Computed values

Task: estimate the SevenNet-0 (machine-learned potential) result for Pb5Se4Te in C2/m, #12 (uniaxially strained by +1.5% along [001]).
Answer: lowest optical phonon at the zone centre (negative if imaginary) 31.11 cm⁻¹

Task: estimate the PBEsol result for ScOF in F-43m.
Answer: lowest optical phonon at the zone centre (negative if imaginary) 262.9 cm⁻¹, mean lattice thermal conductivity at 300 K 6.696 W/(m K) and mean lattice thermal conductivity at 300 K with a single isotope of each element 6.696 W/(m K)

Task: estimate the r²SCAN result for BaPb2V6O18 in C2, #5 (+4.5% shear, axes [001] and [010]).
Answer: lowest optical phonon at the zone centre (negative if imaginary) 29.94 cm⁻¹

Task: estimate the HISS result for YNbN2 in P63/mmc.
Answer: lowest optical phonon at the zone centre (negative if imaginary) 123.1 cm⁻¹